Computed values

At the LAK on r2SCAN geometries level, an O atom (bonded to 2 In and 2 Zn; 3.39 Å from the defect) at interstitial H (charge +1; as a hydroxyl; nearest metals Ga at 2.5 Å, Ga at 2.6 Å, Zn at 2.6 Å, In at 2.7 Å and Ga at 2.9 Å) in amorphous InGaZnO4 of low density (5.24 g/cm³) (remark: such values missed their lab check; a learned potential made the glass) shows a ¹⁷O quadrupole coupling constant (C_Q) of -1.34 MHz.